Computed values

## rock-salt hafnium nitride(001) slab in Fm-3m, cubic, 6.8 Å thick
DFT (r2SCAN) results
remark: doubtful: it includes the strain energy of another functional's geometry
specific surface energy: 1.70 J/m²

## L10 AuCu in P4/mmm, (110) surface, 10.3 Å film
PET-OMAD-S (machine-learned potential) results
specific surface energy: 1.42 J/m²

## zinc-blende mercury selenide(110) slab in F-43m, cubic, 8.9 Å thick
DFT (PBE) results
specific surface energy: 0.11 J/m²

## SiO2 in P21, (100) surface, 4.4 Å film
revTPSS results
remark: doubtful: it includes the strain energy of another functional's geometry
specific surface energy: 0.53 J/m²
experimental value: SiO2 (amorphous): mean surface energy = 0.26 J/m² (siloxane (Si-O-Si) surface)

## Pd (palladium) in Fm-3m, cubic, (110) face, 8.2 Å thick
PBE+rVV10L results
remark: doubtful: it includes the strain energy of another functional's geometry
specific surface energy: 1.99 J/m²
experimental value: Pd (fcc, Fm-3m): mean surface energy = 2.1 J/m²

## Al2PSb(11-20) slab in R3m, rhombohedral, 16.6 Å thick
MACE-MPA-0 (machine-learned potential) results
specific surface energy: 0.48 J/m²

## Zr2N(001) slab in P4_2/mnm, tetragonal, 4.9 Å thick
DFT (PBE) results
remark: doubtful: it includes the strain energy of another functional's geometry
specific surface energy: 2.12 J/m²

## TiP-type hafnium phosphide(11-20) slab, 9.1 Å thick
r2SCAN+D3(BJ) results
specific surface energy: 2.17 J/m²

## Mg5In(10-10) slab in P-62m, hexagonal, 9.6 Å thick
DFT (PBEsol) results
specific surface energy: 0.79 J/m²

## TaAsP in C2/m, (110) surface, 12.3 Å film
DFT (PBE) results
specific surface energy: 1.37 J/m²

## Al2AsSb(11-20) slab in P3m1, trigonal, 6.3 Å thick
DFT (PBEsol) results
specific surface energy: 0.62 J/m²

## Cd5S3SeTe(11-20) slab in R3m, rhombohedral, 6.4 Å thick
DFT (r2SCAN) results
specific surface energy: 0.38 J/m²